First-principles data

Sb(01-15)/PrNbO4(22-1) | r2SCAN+rVV10 with HSE06 band edges (remark: this method failed a lab check: a barrier's change between two metals on one substrate; 4f levels left out) | Schottky barrier to the conduction band: 1.79 eV | Schottky barrier to the valence band: 3.44 eV
Re/Ge(110) Schottky junction | r2SCAN with HSE06 band edges | Schottky barrier to the conduction band: 0.39 eV | Schottky barrier to the valence band: 0.26 eV